Computed values

Task: estimate the PBE result for niobium nickel silicide (NbNiSi) (P4$_{2}$/mmc, #131).
Answer: average volume per atom 15.7 Å^3/atom

Q: What does PBE give for W incorporated on the Zr sublattice (site 1 of 2) in zirconium molybdenum carbide (Zr$_{4}$MoC$_{5}$) (R$\bar{3}$m, #166) (1-in-12 replacement)?
A: The energy of substitution is 2.03 eV.